Calculated properties

YbPd2Si [Pnma] by PET-OMat-S (machine-learned potential) => enthalpy of formation -1.00 eV atom⁻¹
InAl2P2Sb [#44], (100) slab, 12.3 Å slab by r2SCAN meta-GGA => surface energy per unit area 0.64 J/m2
Pd7ZnSb2As2 [I4/mmm], (001) surface, 14.9 Å film by HSE06 hybrid DFT => workfunction 4.70 eV
Sb2SSeTe, Pb_{Sb} center (site 4 of 6) in a sheet, 1 in every 18 substituted by HSE06 hybrid DFT => computed energy gap between occupied and unoccupied states 0.000 eV
SrAgCu [P-6m2], (11-20) surface, 6.7 Å film by HSE06 hybrid DFT => computed band gap 0.00 eV
LuBiO4 [P2/c], (001) surface, 10.8 Å film by HISS => computed band gap 3.04 eV
TiSi2 [P3212], Cr substituting for Si, 1 in 18 by GGA-PBEsol => mean density of states in a window of roughly ±0.4 eV centred on EF 0.513 states/eV per atom
RhIrB2O6 [#148], Pt_{Ir} center, 1 in every 4 substituted by BLYP (remark: doubtful: it includes the strain energy of another functional's geometry) => substitution energy E_sub 1.30 eV
anatase TiO2 [I41/amd], Se substituting for O, 1 in 20 by SevenNet-0 (machine-learned potential) => substitution energy E_sub 4.96 eV
BeZnS2 [#8], (11-20) slab, 3.6 Å slab by HSE06 hybrid DFT => surface energy per unit area 0.32 J/m2
Sr6In2NF [#225], Sn_{In} center, 1 in every 8 substituted by r²SCAN+SOC (remark: doubtful) => mean density of states in a window of roughly ±0.4 eV centred on EF 0.568 states/eV per atom
TaNbIn [#107], (100) slab, 3.5 Å slab by r2SCAN meta-GGA => mean density of states in a window of roughly ±0.2 eV centred on EF 1.393 states/eV per atom
Al5AsTe4 [#71] by GGA-PBEsol => speed of sound (shear waves, polycrystal) 2.433 km/s, elastic-constant Debye temperature TD 284.8 K
CuSnBiTe3 [P21/m], (100) surface, 9.0 Å film by vdW-DF2 (remark: doubtful: it includes the strain energy of another functional's geometry) => surface energy per unit area 0.30 J/m2
ordered Hf0.5Zr0.5V2 [#216], Ti_{Hf} center, 1 in every 4 substituted by optB88-vdW (remark: doubtful: it includes the strain energy of another functional's geometry) => substitution energy E_sub 0.22 eV
Cd3Hg2Te5 [Imm2] by GGA-PBEsol => shear modulus (VRH average) 14.00 GPa, E_Hill 37.75 GPa, isotropic Poisson ratio (VRH) 0.348, longitudinal acoustic velocity (polycrystalline average) 3.005 km/s, speed of sound (shear waves, polycrystal) 1.450 km/s, elastic-constant Debye temperature TD 149.3 K
YZnGe [#194], In_{Zn} center, In doping level: 6.25% by HSE06 hybrid DFT => mean density of states in a window of roughly ±0.4 eV centred on EF 0.197 states/eV per atom
La2Sb [#62], (001) slab, 21.0 Å slab by HSE12 => computed band gap 0.00 eV [experiment: bulk La2Sb (I4/mmm): band gap = 0 eV (a metal, no gap)]
NbRhPt3, (001)-cut slab, ~8 Å thick ({110} of the parent tetragonal lattice) by r2SCAN meta-GGA => workfunction 4.99 eV
FrAu3Se2 [#164], S_{Se} center, 1 in every 12 substituted by DD-RSH-CAM => computed largest Eg near the Fermi energy 3.631 eV, computed energy gap between occupied and unoccupied states 3.631 eV
NbSiSe [#129] by OFR2 (remark: doubtful: it includes the strain energy of another functional's geometry) => enthalpy of formation -0.72 eV atom⁻¹
RbGdTe4 [P4/nbm], (100) surface, 6.8 Å film by HSEsol => total magnetic moment per atom 1.17 μB per atom
Ca2MgPd3Sb4 [P-4m2], neutral Sb interstitial, 30-atom cell by HSE06 hybrid DFT => mean density of states in a window of roughly ±0.4 eV centred on EF 0.282 states/eV per atom
Ge5Si2C [Cm], neutral C vacancy, 32-atom cell by HSE06 hybrid DFT => mean density of states in a window of roughly ±0.4 eV centred on EF 0.137 states/eV per atom
Cr3C2 [Cmcm] by TM => computed band gap 0.00 eV [experiment: Cr3C2 (Pnma): band gap = 0 eV (metallic, no gap)]
TiTa2Nb2 [#12], (110) slab, 8.7 Å slab by HISS => workfunction 3.91 eV
Sr3CaHf4Sb8 [#166] by DFT-LDA => mean density of states in a window of roughly ±0.4 eV centred on EF 0.260 states/eV per atom
Cu3SbS4 [Pmn21], Te substituting for Cu (site 1 of 2), 1 in 12 by HSE06 hybrid DFT => mean density of states in a window of roughly ±0.4 eV centred on EF 0.241 states/eV per atom
BaAgCrTe3 [P21/m] by r²SCAN+rVV10 => max. atomic spin moment ms 3.384 μ_B
Ti3Ni2AgAl15 [#8] by HSEsol => mean density of states in a window of roughly ±0.4 eV centred on EF 0.359 states/eV per atom, mixing energy relative to TiNiAl5 and TiAgAl5 in the R3m structure 10.96 meV per atom
TiNi2Ga [#123], (110) slab, 4.3 Å slab by HSE12+SOC => computed band gap 0.00 eV
Ga5Al7 [C2/m], neutral Ga-on-Al antisite (next to 7 Al and 5 Ga), 36-atom cell, Al-rich by HSE06 hybrid DFT (remark: doubtful: it includes the strain energy of another functional's geometry) => defect formation energy -0.07 eV